First-principles data

compound, system, theory, length of lattice vector a [Å], lattice constant b [Å], average nearest-neighbor distance ⟨d_NN⟩ [Å], vertical distance between the top and bottom atoms [Å]
SiO2, "(110) film, about 9 Å thick", DFT (PBEsol), 2.679, 5.935, 1.736, 8.271